{"compound": "AlNiS2", "space_group": "I212121", "method": "r²SCAN", "rms displacement at 298 K (S, a) [Å]": 0.088, "rms displacement at 298 K (S, b) [Å]": 0.091, "rms displacement at 298 K (S, c) [Å]": 0.090}
{"compound": "SrHfGe2O7", "space_group": "C2", "method": "r²SCAN", "rms displacement at 298 K (Sr, a) [Å]": 0.096, "rms displacement at 298 K (Sr, b) [Å]": 0.074, "rms displacement at 298 K (Sr, c) [Å]": 0.129, "rms displacement at 298 K (Hf, a) [Å]": 0.062, "rms displacement at 298 K (Hf, b) [Å]": 0.063, "rms displacement at 298 K (Hf, c) [Å]": 0.063}
{"compound": "Cr2VS4", "space_group": "Cm", "method": "r²SCAN", "rms displacement at 298 K (S, a) [Å]": 0.077, "rms displacement at 298 K (S, b) [Å]": 0.073, "rms displacement at 298 K (S, c) [Å]": 0.073}
{"compound": "Au2BaS4Sn", "space_group": "C2221", "method": "r2SCAN+rVV10", "rms displacement at 298 K (Ba, a) [Å]": 0.144, "rms displacement at 298 K (Ba, b) [Å]": 0.120, "rms displacement at 298 K (Ba, c) [Å]": 0.124, "rms displacement at 298 K (Au, a) [Å]": 0.110, "rms displacement at 298 K (Au, b) [Å]": 0.129, "rms displacement at 298 K (Au, c) [Å]": 0.134}